Calculated properties

| Crystal | Space group | Case | Method | Remark | Result |
|---|---|---|---|---|---|
| Sc5C | C2/m, #12 | - | PET-MAD-S 1.6 (machine-learned potential) | - | volume 21.4 Å³/atom |
| Cr3C2 | Cmcm, #63 | Fe substituting for Cr (Fe_Cr) (site 2 of 2), 1 out of 18 | DFT-PBEsol | - | density of states within about 0.4 eV of the Fermi level 0.784 states/eV per atom |
| Ta3Mo2 | I4/mmm | (110) surface, 6.8 Å film | DFT-r2SCAN | - | density of states within about 0.2 eV of the Fermi level 0.871 states/eV per atom |
| BaRhIn2(001) | Cmcm, #63 | thickness t = 16.0 Å | DFT-PBEsol | - | density of states within about 0.2 eV of the Fermi level 0.610 states/eV per atom |
| Hf4AlP | I422 | (100) surface, 16.3 Å film | DFT-PBEsol | - | surface energy 2.51 J/m2 |
| FeW3 | Fm-3m, #225 | - | PET-OMat-S (machine-learned potential) | - | lowest optical phonon at the zone centre (negative if imaginary) 129.7 cm⁻¹ |
| Ti2Ni3(001) | Cmcm, #63 | thickness t = 6.4 Å | DFT-HSE06 | doubtful: it includes the strain energy of another functional's geometry | surface energy 1.99 J/m2 |
| ScIn3Ga2Al4N10 | C2, #5 | - | MS0 | doubtful: it includes the strain energy of another functional's geometry | formation energy -0.82 eV/atom |
| Cs2AuH5(100) | I4mm, #107 | thickness t = 9.3 Å | HSEsol | - | electron affinity 1.23 eV |
| Zr6AlAs2 | P-62m | (10-10) surface, 19.0 Å film | DFT-r2SCAN | - | density of states within about 0.2 eV of the Fermi level 0.690 states/eV per atom |
| O1-NiO2 | - | Be substituting for Ni (Be_Ni), 1 out of 9 | SCAN+rVV10 | - | calculated widest gap near the Fermi level 0.596 eV; calculated gap between filled and empty levels 0.000 eV |
| La4Sb3Bi | I4/mmm, #139 | - | DFT-PBEsol | doubtful: the average over energy may be far from the value at the Fermi level itself, and can even change the other way | density of states within about 0.4 eV of the Fermi level 0.211 states/eV per atom |
| SrCaPdGa | C2, #5 | - | DFT-r2SCAN | - | lattice constant a 4.402 Å; lattice constant b 11.44 Å; lattice constant c 4.400 Å |
| beta-TeO3 | - | Rh substituting for Te (Rh_Te), 1 out of 8 | r2SCAN-L | - | net spin moment of the cell 3 μB; largest spin moment on one atom 1.132 μB |
| La3Y2LuO9 | P3m1, #156 | neutral O vacancy (V_O) (next to 4 La), periodic cell with 45 atoms | DFT-HSE06 | - | calculated widest gap near the Fermi level 3.712 eV; calculated gap between filled and empty levels 1.068 eV |
| Al4Co4Ni4Cu3Ag | Immm, #71 | - | DFT-r2SCAN | doubtful: it includes the strain energy of another functional's geometry | formation energy -0.16 eV/atom |